{"formula": "ScHfZrAl3", "sg": "Imm2, orthorhombic", "xc": "DFT (r2SCAN)", "atomic volume [Å^3/atom]": 19.0}
{"formula": "Ag2Cu5", "sg": "R-3m", "xc": "DFT (PBEsol)", "atomic volume [Å^3/atom]": 13.0}